With r²SCAN, we obtain for the point defect As_Se in BaAl2S2Se2 (Cccm) (x_As = 25%) a net spin moment of the cell of 1 μB and a largest spin moment on one atom of 0.416 μB.
With rVV10, we obtain for the point defect Ti_Sc in ScBiSe3 (R3m) (x_Ti = 25%) a net spin moment of the cell of 1 μB and a largest spin moment on one atom of 0.769 μB.
With mTASK, we obtain for the point defect Ta_Ni in awaruite (Ni3Fe) (site fraction 1/24) (remark: doubtful) a net spin moment of the cell of 41.05 μB.
Calculations on the point defect V_Al^{0} in ScNiAlO4 (Imma) (28 atoms/cell) with r²SCAN (remark: not the ground state) yield a net spin moment of the cell of 5 μB and a largest spin moment on one atom of 1.242 μB.
Calculations on the point defect Ir_Ge (site 5 of 6) in GeS2 (Pc) (site fraction 1/12) with GGA-PBEsol yield a net spin moment of the cell of 1 μB and a largest spin moment on one atom of 0.344 μB.
With MN15-L, we obtain for the point defect Mn_Si (site 2 of 4) in 8H-SiC (x_Mn = 12.5%) a net spin moment of the cell of 3 μB and a largest spin moment on one atom of 3.551 μB.
Calculations on Pb substituting for In (site 1 of 2) in CdIn2S2Se2 (C2) (1 in 10) with LDA yield a net spin moment of the cell of 0.926 μB and a largest spin moment on one atom of 0.189 μB.
With r²SCAN, we obtain for the point defect V_S^{0} in a sheet of Hf3S3Se2Te (36 atoms/cell) (remark: doubtful: the moment doesn't fit the electron count, so bands are partly filled on this k-mesh) a net spin moment of the cell of 0.506 μB and a largest spin moment on one atom of 0.038 μB.
Calculations on the point defect P_O (site 4 of 4) in K6CuSi2O8 (P-1) (site fraction 1/16) with r²SCAN (remark: doubtful: two programs disagree under PBEsol) yield a net spin moment of the cell of 3 μB.
With GGA-PBEsol, we obtain for the point defect Nb_Mo in La2MoO6 (P21/c) (site fraction 1/4) a net spin moment of the cell of 1 μB and a largest spin moment on one atom of 0.176 μB.
Calculations on the point defect V_H^{0} (next to 6 Rb) in Rb3KH4 (Pm-3m) (32 atoms/cell) with GGA-PBEsol yield a net spin moment of the cell of 1 μB and a largest spin moment on one atom of 0.015 μB.
With r²SCAN, we obtain for the point defect Fe_In (site 1 of 3) in In7Te10 (R32) (site fraction 1/14) a net spin moment of the cell of 5 μB and a largest spin moment on one atom of 3.625 μB.
With GGA-PBEsol, we obtain for a neutral Zr-on-Ag antisite (site 1 of 2) in K2Ag2ZrS4 (C2) (36-atom cell) a net spin moment of the cell of 1 μB and a largest spin moment on one atom of 0.207 μB.
Calculations on the point defect Gd_Ba in cubic perovskite BaSnO3 (x_Gd = 12.5%) with r²SCAN (remark: doubtful) yield a net spin moment of the cell of 7.037 μB and a largest spin moment on one atom of 6.967 μB.
With LDA, we obtain for the point defect Pb_Al in Zn2AlNO2 (Cmc21) (site fraction 1/6) (remark: doubtful) a net spin moment of the cell of 0.203 μB and a largest spin moment on one atom of 0.042 μB.
With LDA, we obtain for the point defect Bi_Zr in BaZrO3 (Imma) (site fraction 1/8) (remark: doubtful) a net spin moment of the cell of 0.000 μB and a largest spin moment on one atom of 0.000 μB.